Simulation summary

With HISS, we obtain for half-Heusler TiIrAs (at 2 GPa) a calculated lowest direct bandgap of 2.085 eV. With revM11, we obtain for MgZrN2 (space group I41/amd) (-1% biaxial strain in the (001) plane) a calculated lowest direct bandgap of 6.711 eV. Calculations on ordered In0.25Ga0.75P (space group R3m) (on the lattice of InGa3As4) with HISS yield a calculated lowest direct bandgap of 1.587 eV. Calculations on Cd4Zn4S7Se (space group P3m1) with r2SCAN yield a calculated lowest direct bandgap of 1.236 eV.